According to r2SCAN, LiAg2AlF6 [Fm-3m] has a bulk modulus of 79 GPa.